According to MACE-MPA-0 (machine-learned potential), Mg5Co [#123] (remark: doubtful: it relaxed to a cell whose proportions differ from the given one's by over 8%) has an incompressibility of 45 GPa.
According to MACE-MPA-0 (machine-learned potential), Ba3HfZr2O9 [P-3m1] has an incompressibility of 153 GPa.
According to PET-OMAD-S (machine-learned potential), GaAlPSb [Pmc21] has an incompressibility of 62 GPa.
According to GGA-PBEsol, PdAuCuIn [#47] has an incompressibility of 154 GPa.